{"formula": "amorphous HfO₂ surface at a coverage of 6.7 OH per nm²", "case": "F atom (bonded to C, and to Hf of the surface) of intact adsorbed CHF3, coverage 0.84 per nm²", "xc": "HSE06 ΔSCF on r²SCAN+rVV10 geometries", "remark": "not checked against measurements; one small patch, and a learned potential made the glass", "ΔBE(F 1s) vs. F bonded to C in CHF₃(g) [eV]": -1.42}